crystal; symmetry; system; functional; ionization potential [eV]
Cd₅S₂Se₃; R3m; (112̄0) face, film 8.5 angstroms in thickness; MS2; 5.95
Ag₃PTe₄; Pmn2₁; (100) face, film 13.0 angstroms in thickness; PBEsol; 4.53
Cd₂HgTe₃; Imm2; (010) face, film 20.7 angstroms in thickness; optB86b-vdW; 5.14
Sr₂MgSb₂; Cmc2₁; (100) face, film 9.5 angstroms in thickness; SCAN+rVV10; 3.81